Calculations on O5Ti2V in No. 15 (ion: Cu, by: interstitial, directions: 1) with a learned potential (on structures that it relaxed and DFT didn't) yield a migration barrier for interstitial Cu along the easiest path, by a learned potential of 0.60 eV.